Calculated properties

| compound | system | theory | remark | kinetic energy of the reflected He [eV] | share of its energy that the reflected He keeps [%] | exit angle of the reflected He (from the normal) [degrees] | scattering angle of the reflected He (from its incident direction) [degrees] |
|---|---|---|---|---|---|---|---|
| pristine W(100) | one impact of a neutral 25 eV He atom, incident along the normal, on a line that passes 0.77 Å from W at the top and 1.23 Å from W 1.5 Å below the top, slab at 0 K | r²SCAN molecular dynamics | not checked against measurements; one trajectory, not a mean | 21.60 | 86.4 | 37 | 143 |